Calculated properties

tetragonal Al1 K1 O4 Si1 (#82)
functional: r2SCAN+D3(BJ)-ATM
ΔE<sub>f</sub>: -3.0 eV/atom
experiment: Al1 K1 O4 Si1 (kaliophilite): formation enthalpy = -2124.7 kJ/mol (298.15 K)